Computed values

With transition-state theory on RPBE//r2SCAN+rVV10, we obtain for the etch step CH3Cl(g) → CH3 (on 1 O) + Cl (on 1 W) (CH3Cl breaking its C-Cl bond) on bare monoclinic WO3(001) (1.08 nm² cell) (remark: not checked against measurements) a lg(r/s⁻¹) per free surface site at 25 °C, starting from the gas at a pressure of 1 Torr of -35.9, a lg(r/s⁻¹) per free surface site at 250 °C, starting from the gas at a pressure of 1 Torr of -20.0 and a lg(r/s⁻¹) per free surface site at 600 °C, starting from the gas at a pressure of 1 Torr of -11.3.
With r2SCAN+rVV10, we obtain for a neutral Ga atom on Si's site in chlorine-passivated silicon (001) surface with 2×1 periodicity (surface supercell of 2.36 nm²) an average Ga–host bond length for Ga in the sixth atomic layer of 2.38 Å, a mean length of the Ga atom's bonds to the host (in the ninth atomic layer) of 2.38 Å and a mean length of the Ga atom's bonds to the host (in the top atomic layer, without that site's Cl) of 2.38 Å.
Calculations on the band of the antisymmetric C-H stretch of CH3 bonded to N (the highest in wavenumber of 3 such; one mode per cell) at the reacting site after the step O-H* + O-Hf(C5H5)(NMe2)2* → (O)2Hf(C5H5)(NMe2)* + HNMe2 (earlier: HfCp(NMe2)3 binds at O-H and loses NMe2 as HNMe2) on a-SiO₂ terminated by OH at an areal density of 4.1 nm⁻² (simulation cell of 1.5 nm²) with PBEsol (remark: not checked against measurements; one small patch, and a learned potential made the glass; the product may have lower forms; rough, from few k-points) yield an IIR per cell (in-plane, x + y) of 3.2 km/mol.
Calculations on CH₃C(O)CHC(CH₂)O* ⟶ CH₃C(O)CHCCH₂* + O* at the Si-terminated (011) facet of PtSi (lattice constants b < a < c) with harmonic transition-state theory on RPBE//rev-vdW-DF2 yield a log10(kf/s⁻¹) at 200 °C of 2.5, a log10(kf/s⁻¹) at 300 °C of 4.5 and a log10(kf/s⁻¹) at 400 °C of 5.9.
With LDA, we obtain for monoclinic Hf₀.₅Zr₀.₅O₂, space group P21/c, doped with yttrium (6.25% of cation sites) and containing 1.56% compensating oxygen vacancies (in-plane lattice fixed to the polar phase's (001) plane at +1% biaxial strain, most stable orientation of this phase, one Hf₁₅Zr₁₅Y₂O₆₃ special quasirandom structure) (remark: not checked against measurements) a total energy difference with respect to the Pca2_1 ferroelectric film of -32.2 meV per formula unit.
With ωB97M-V//ωB97X-D3(BJ), we obtain for gaseous Rh(O2CH) (name: (formato)rhodium) (remark: not checked against measurements; a ground state's spin is unsure) an adiabatic electron affinity (AEA) of 0.91 eV and a VDE (anion) of 1.23 eV.
Calculations on a neutral In atom on Si's site in H-covered Si(110) (1.25 nm² cell) with r2SCAN+rVV10 (remark: its k-points omit Γ, so the gap may be too wide) yield a highest occupied level of the slab (with In in the top atomic layer, relative to vacuum) of -5.25 eV, a lowest unoccupied level of the slab (with In in the top atomic layer, relative to vacuum) of -5.12 eV, a highest occupied level of the slab (with In in the second atomic layer, relative to vacuum) of -5.04 eV and a lowest unoccupied level of the slab (with In in the second atomic layer, relative to vacuum) of -4.92 eV.
With transition-state theory on CCSD(T)//PBE0-D3(BJ) with Lindemann falloff, we obtain for the gas-phase reaction Rh(cod)Cp → Rh(cyclo[CH2CH2CHCHCH2CHCHCH]) + CpH (cod: 1,5-cyclooctadiene) (remark: the same calculation in ωB97M-V missed its lab check on main-group rates; the saddle lies below the separated products; a ground state's spin is unsure) a log10 k(T, p) in s⁻¹ for T = 300 °C, p = 100 Pa, bath gas N₂ of -19.0.
Calculations on Cl-adsorbed RuSi(110) surface in the CsCl structure, 1 Cl atom per cell (A = 96 Å² per surface cell) with r²SCAN (remark: not checked against measurements; a wider cell would probably scatter more) yield a share of surface-reflected electrons that conserve k∥ of 0.97 and a fraction of electrons undergoing interband reflection of 0.16.
Calculations on a C atom (bonded to 2 H, C and S) of intact adsorbed EtSH on amorphous HfO2 with 6.7 OH per nm² (coverage 0.84 per nm²) with r2SCAN on r2SCAN+rVV10 geometries (remark: one small patch, and a learned potential made the glass) yield a Bader charge on C in the ground state of -0.06 e, a q_Bader(C) with the core hole (hole charge included) of -1.08 e and a change in adsorbate Bader electron population from the ground state to the core-hole state (overestimates electron transfer) of 0.15.
Calculations on a (110)-oriented TiO₂/HfO₂ superlattice in the rutile structure (single-domain P-1 phase at 0 K, repeating sequence of 2 and 2 cation layers, strain clamped at the stress-free state, undistorted rutile axes with a ≤ b) with r2SCAN+rVV10 with PBEsol's Born charges and ε∞ (remark: this method missed its lab check; undoped rutile TiO2 comes out much too soft) yield an average static dielectric constant of 47.7, an out-of-plane static relative permittivity of 40.7, a zero-frequency relative permittivity along a of 32.0, a static dielectric constant along b of 33.0 and a c-axis static dielectric constant of 78.2.
With PBEsol, we obtain for the step (edge ∥ [010]) on the (100) surface (Al termination) of cubic RuAl in Pm-3m (unreconstructed, one layer high, from the vicinal (501) surface with terraces 14.9 Å wide, second lowest-energy edge termination in PBEsol at midway chemical potentials, whose least coordinated atom is Al with 8 neighbours, with 0.5 fewer Al atoms per period than the crystal and its terraces would have, for the Al atom with 8 neighbours within 3.09 Å) an atomic shift from the bulk-truncated position perpendicular to the vicinal plane (positive toward the vacuum) of -0.16 Å and a mean bond strain with respect to the bulk crystal of -2.4 %.